Calculated properties

IrRhCa in Imma, #74 was studied in r²SCAN, where its magnetic moment equals 0.00 μB/atom. The (0001) surface of SnP2Se3S3 in R3 was studied in r²SCAN+rVV10, where its surface energy equals 0.14 J/m2. a thallous triiodide(10-12) slab in P-3c1, #165 was studied in r²SCAN+rVV10, where its surface energy equals 0.24 J/m2. a GaMoTa9Mg(10-10) slab in P3c1, #158 was studied in r²SCAN, where its surface energy equals 2.18 J/m2. Al7CuLiO14H5 in R3m, #160 was studied in HSE, where its calculated band gap equals 4.09 eV. Within anisotropic Eliashberg theory in r²SCAN, Zr5Ni4P4 in I4/m is found to have a superconducting temperature by anisotropic Eliashberg theory in r2SCAN, with any correction for spin-orbit coupling of 0.1 K. a Pt4La3Li4(011) slab in Immm, #71 was studied in r²SCAN, where its work function equals 2.68 eV. Cr3Fe2Li3Cs4O16 in P3, #143 was studied in r²SCAN+U, where its calculated band gap equals 0.80 eV. ZnCs4Sb2 in R-3m, #166 was studied in r²SCAN+rVV10, where its volume equals 51.5 Å³/atom. Within vdW-DF3-opt2, PdRe2O8 in Aea2 is found to have a formation energy of -1.41 eV/atom. Within r²SCAN, IrLaCaSr2 in P4/mmm, #123 is found to have a width of the hyperbolic range of photon energy of 0.00 eV, a chroma C* of 8, a lightness L* of 79, a redness a* of 1, a yellowness b* of 8 and a least plasma energy over polarisations of 2.66 eV. Within r²SCAN, SmMg3Bi in P4/nmm is found to have a density of 5.60 g/cm³ and a states at Fermi level of 0.561 per eV per atom. TlCd4O4 in I4/m was studied in GGA-PBEsol, where its shear modulus equals 31 GPa and its Young's modulus equals 82 GPa. Within r²SCAN+rVV10, CeSr2S4 in Pbam, #55 is found to have a bulk modulus of 54 GPa. α-diarsenic tritelluride (temperature: 300) was studied in r²SCAN+rVV10, where its lattice thermal conductivity along c at 300 K by the Boltzmann equation in r2SCAN equals 0.97 W/(m K). When it is measured, the thermal conductivity is 2.5 W/(m K) (298 K). Within r²SCAN+rVV10, SiAsH in R3m is found to have a bulk modulus of 26 GPa. Within r²SCAN with the gap of HSE06, with independent particles, bismuth orthoniobate in C2/c, #15 is found to have a film's extinction coefficient k at 365 nm of 0.00 and a film's refractive index n at 365 nm of 2.75. ThVN3 in C2/c was studied in r²SCAN, where its shear modulus equals 48 GPa and its Young's modulus equals 130 GPa. Within r²SCAN+U, CdCu3Si4O12 in Im-3, #204 is found to have a volume of 8.4 Å³/atom. Within r²SCAN, Ni2TiMg3 in Fd-3m, #227 is found to have a spin polarisation of the current, negative for the minority spin of 0.00 %, a lowest plasma frequency of any direction of 2.65 eV, a highest plasma frequency of any direction of 2.65 eV, a resistivity times mean free path of 22.9 10⁻¹⁶ Ω m², a resistivity times mean free path, along the best axis of 22.9 10⁻¹⁶ Ω m² and a resistivity times mean free path, along the worst axis of 22.9 10⁻¹⁶ Ω m². GaIn4N5 in Pna21, #33 was studied in r²SCAN+rVV10 with the gap of HSE06, with independent particles, where its film's extinction coefficient k at 193 nm equals 1.22 and its film's refractive index n at 193 nm equals 2.27. Within GGA-PBEsol, a MnY2O5(112) slab in C2/m, #12 is found to have a surface energy of 1.20 J/m2. Sb4Se5S in R3m, #160 was studied in r²SCAN+rVV10, where its calculated band gap equals 0.31 eV. Within a learned potential, quasi-harmonic to first order, on a structure that the potential relaxed and DFT didn't, TiTa4Al3 in I4/mcm is found to have a mean linear thermal expansion at 300 K by a learned potential of 7.1 10⁻⁶/K, a mean linear thermal expansion from 300 to 1000 K by a learned potential of 7.5 10⁻⁶/K, a mean Grüneisen parameter at 300 K by a learned potential of 1.59, a thermal pressure coefficient at 300 K by a learned potential of 3.55 MPa/K, a thermal expansion along a at 300 K by a learned potential of 5.8 10⁻⁶/K and a thermal expansion along b at 300 K by a learned potential of 5.8 10⁻⁶/K.